Simulation summary

Within PBE, CdPdHf₄ (C2/m, monoclinic) (under uniaxial strain of -2% in the [010] direction) is found to have a computed electronic band gap of 0.00 eV. GaCu₃Ni₃Ta (Pmmm, orthorhombic) was studied in PBE, where its computed electronic band gap equals 0.00 eV. Within PBEsol, InSc₂PAs₂ (P6̄m2, hexagonal) is found to have a computed electronic band gap of 0.00 eV. GaMoMg₁₄ (Amm2, orthorhombic) was studied in PBE+D3(BJ)-ATM, where its computed electronic band gap equals 0.00 eV. Zn₂Hg₂STe₃ (Pm, monoclinic) was studied in HSE06 (remark: doubtful: the step to a band edge, which was taken from another method's bands, may not hold here), where its computed electronic band gap equals 0.00 eV. Within HSE06, Nb₂TaAsO₁₀ (Pm, monoclinic) (under uniaxial strain of -1% in the [010] direction) is found to have a computed electronic band gap of 1.78 eV. Within PBE, Ga₂AlIn₃P₆ (P31m, trigonal) is found to have a computed electronic band gap of 0.85 eV. cubic perovskite CaHfO3 (Pm-3m) was studied in GW (G₀W₀@LDA), where its computed electronic band gap equals 5.24 eV. SnTiSr₂O₆ (P4/mcc, tetragonal) was studied in rSCAN, where its computed electronic band gap equals 3.23 eV. RuHfSr₂O₆ (P4/mbm, tetragonal) was studied in LAK, where its computed electronic band gap equals 0.00 eV. BiSbSTe₂ (R3m, rhombohedral) (+2.4% (0001) biaxial strain) was studied in LDA, where its computed electronic band gap equals 0.37 eV. Within HSE06, Sn3SiO8 (Cmmm) (at 10 GPa) is found to have a computed electronic band gap of 3.37 eV.